Calculated properties

r²SCAN gives SnSbTe (P-3m1) a localized surface plasmon resonance quality factor −ε1/ε2 at 300 nm of 0.61, an optical reflectance for 300 nm light of 61 %, a T_vis (daylight, 10 nm thick film) of 22 % and a difference in reflectivity between polarization directions at a wavelength of 300 nm of 1 points.
anisotropic Eliashberg theory in r2SCAN predicts that D022 NbGa3 has a r2SCAN superconducting critical temperature from the anisotropic Eliashberg equations of 0.0 K.
r²SCAN predicts that BiSbS3 (P21/m) has a high-frequency dielectric constant ε∞ of 10.08, a frequency of the softest optical mode at the Brillouin-zone center of 39 cm⁻¹, a maximum phonon frequency ω_max at Γ (with NAC) of 344 cm⁻¹ and a mean polar phonon frequency of 55 cm⁻¹.
GGA-PBEsol predicts that Th2Sb2AsSe (P4mm) has a phonon-limited electrical resistivity at 300 K in the lowest-resistivity direction of 8.12 μΩ·cm, a ρ_max/ρ_min over crystal directions of 94.38, a ρph(77 K) from Ziman's resistivity formula of 2.16 μΩ·cm, a phonon-limited temperature coefficient of resistivity α (300 K) of 0.35 % per K, a Drude relaxation time at 300 K of 17.3 fs and a plasma frequency (PBEsol) of 4.83 eV.